DFT results

Li2BrI(110) surface (I-42d), 4.3 Å film; r2SCAN; IP 7.23 eV
delta-tungsten mononitride (P-6m2), La_{W}, 1 in 18; r2SCAN; mean density of states in a window of roughly ±0.4 eV centred on E_F 0.247 states/eV per atom
Cd7S2Te5 (R3m), Cu_{Cd} (site 6 of 7), 1 in 21; HSE06 (remark: doubtful: the k-mesh, or the interpolation on it, may be too coarse); theoretical width of the largest electronic gap close to E_F 0.910 eV
Zr3Ir2RhAl3 (P-62m), (10-10) surface, 12.2 Å film; PBEsol; theoretical E_gap 0.00 eV
MgTiAu4 (Cmmm), (010) surface, 4.3 Å film; MS-PBEl (remark: doubtful: it includes the strain energy of another functional's geometry); specific surface energy 1.46 J/m²
tetragonal Heusler Rh2CoSb(100) surface, 3.9 Å film; PBEsol+SOC; magnetic moment per atom 0.63 μ_B/atom
YO2 (C2/m); r2SCAN; E_form -3.24 eV/atom
VMo2S4 (P-1), Cr_{Mo}, 1 in 8; PBEsol; unit-cell edge length a 3.145 Å; b lattice parameter 5.926 Å; c lattice constant 6.473 Å; doped-site bond distance d_avg, averaged over the 6 nearest neighbours 2.378 Å; atomic volume change ΔΩ/Ω_0 -0.694 %
MoPd3 (I4/mmm), V_{Mo}^{0}, 36-atom cell, Mo-rich; mBEEF (remark: doubtful: it includes the strain energy of another functional's geometry); E_f 0.69 eV
Y8NSe3S3 (R-3m), V_{S}^{0}, 30-atom cell; PBEsol; mean density of states in a window of roughly ±0.4 eV centred on E_F 0.437 states/eV per atom
RuNi3Si8 (Fmmm), neutral Ni vacancy (site 2 of 2), 24-atom cell, from the pure elements; PBEsol; E_f 2.42 eV
TaSn3S4Se4 (Pm), sheet, 1 layer; LDA (remark: doubtful); mean density of states in a window of roughly ±0.2 eV centred on E_F 0.237 states/eV per atom
Rb2AsOF5 (I4mm); DSH; theoretical E_gap 9.20 eV
Hf2Zr4CN5 (Pmmm), As substituting for N (site 1 of 3), 1 in 20; r2SCAN+D3(BJ); substitution energy 4.78 eV
ScGe2TaO8 (I-4m2), S_{O} (site 1 of 2), 1 in 32; MACE-MPA-0 (machine-learned potential); substitution energy 3.92 eV
barium bismuth oxyborate (BaBiBO4) (C2/m); r2SCAN; mean atomic volume 15.7 Å^3/atom
Ca2PtO4 (Pbam), (100) surface, 5.7 Å film; MACE-MPA-0+D3(BJ) (machine-learned potential); specific surface energy 1.97 J/m²
Sr2Au3Zn4Al (P-4m2); HSE06; mean density of states in a window of roughly ±0.4 eV centred on E_F 0.386 states/eV per atom
In2Ga4Te5Se (Cm), sheet, 1 layer; r2SCAN+D3(BJ); E_form -0.39 eV/atom
YInSe3 (P3m1), V_{In}^{0}, 35-atom cell; r2SCAN+D3(BJ)-ATM (remark: doubtful); cell spin magnetic moment 0.250 Bohr magnetons; highest spin moment of any atom 0.085 Bohr magnetons
Mg3PdAl3Ge2 (P-62m), As_{Ge}, 25% As; LDA; mean density of states in a window of roughly ±0.4 eV centred on E_F 0.228 states/eV per atom
Sc2CrH6 (Fm-3m), vanadium dopant on a chromium site, 1 in 4; HSE06 (remark: doubtful); theoretical width of the largest electronic gap close to E_F 0.926 eV
alpha-tungsten trioxide (P4/ncc), Mg_{W}, 1 in 8; DD-RSH-CAM (remark: doubtful); cell spin magnetic moment 4 Bohr magnetons
rhombohedral double perovskite Ba2BiTaO6, Lu_{Ta}, 1 in 4; PBEsol (remark: doubtful); substitution energy 2.36 eV
Fe5Co2Ni (R3m); r2SCAN+rVV10; mean density of states in a window of roughly ±0.4 eV centred on E_F 0.680 states/eV per atom; spin polarization ratio near the Fermi energy -58.16 %; highest spin moment of any atom 3.010 Bohr magnetons
LuPtAl (Pnma), (010) surface, 8.7 Å film; r2SCAN; mean density of states in a window of roughly ±0.2 eV centred on E_F 0.518 states/eV per atom
TaCu5(101) surface (P4/mmm), 5.2 Å film; r2SCAN+SOC; mean density of states in a window of roughly ±0.2 eV centred on E_F 0.687 states/eV per atom
HfTa3Si2 (Fmm2), neutral Si vacancy, 36-atom cell; r2SCAN; mean density of states in a window of roughly ±0.4 eV centred on E_F 0.584 states/eV per atom
Ag2CuSiS4 (I-4), Co substituting for Cu, 1 in 4; LDA; mean density of states in a window of roughly ±0.4 eV centred on E_F 0.495 states/eV per atom; spin polarization ratio near the Fermi energy 5.77 %; cell spin magnetic moment 2.584 Bohr magnetons; highest spin moment of any atom 1.832 Bohr magnetons
MoPd5(10-10) surface (P-62m), 16.5 Å film; N12; theoretical E_gap 0.00 eV
Hf3Si (Pm-3m), (111) surface, 9.7 Å film; GAM; mean density of states in a window of roughly ±0.2 eV centred on E_F 1.064 states/eV per atom
Mn2PdNi9 (P4/mmm); PBEsol; bulk modulus 203 GPa